Simulation summary

## Sb₂Te₃ (Pnma, orthorhombic)
r²SCAN+rVV10 results
energy of formation: -0.10 eV/atom
measured: Sb2Te3 (R-3m): formation enthalpy = -14 kcal/mol, or -0.121 eV/atom (reduced to 298 K from high-temperature data, EMF)

## AgCr(SO₄)₂ (C2/m, monoclinic)
r²SCAN+U results
energy of formation: -1.58 eV/atom

## GeAs4O12 (Pbcn)
r2SCAN results
energy of formation: -1.24 eV/atom

## CaPt₄Si₂ (P4₂/mnm, tetragonal)
r2SCAN results
energy of formation: -0.92 eV/atom